- electron-attachment-induced cleavage of vapor-phase SnCl3(O2CH) into neutral SnCl2(O2CH) and the atomic chlorine anion: B2GP-PLYP-D3(BJ)//ωB97X-D3(BJ) (remark: not checked against measurements) thermochemical threshold at 0 K -0.06 eV
- perovskite cell of 8 CaTiO3 units with 4 of its titanium atoms replaced by tin, single quasirandom configuration, fully relaxed at zero pressure: r2SCAN+rVV10 (remark: not checked against measurements) E_form from 0.5 perovskite-type CaTiO3 and 0.5 perovskite-type CaSnO3 47.3 meV per formula unit
- vapor-phase ligand metathesis of WCl5 with Zn(C2H5)2 giving W(C2H5)Cl4 and Zn(C2H5)Cl: ωB97M-V//ωB97X-D3(BJ) Eckart transmission coefficient for the highest-energy transition state at 100 °C 1, Eckart transmission coefficient for the highest-energy transition state at 200 °C 1, Eckart transmission coefficient for the highest-energy transition state at 300 °C 1, Eckart transmission coefficient for the highest-energy transition state at 400 °C 1
- Ge(110), with one H on each top Ge atom, etch step (*Ge)(*GeH)2GeH + H2(g) → (*Ge)(*GeH)GeH2 + *GeH2 (H2 breaking the Ge-Ge chain bond), 1.36 nm² cell: RPBE//r2SCAN+rVV10 (remark: not checked against measurements) adsorption energy of the pre-reaction complex (negative if exothermic) 0.01 eV, energy of reaction (infinitely separated reactants to product) 1.27 eV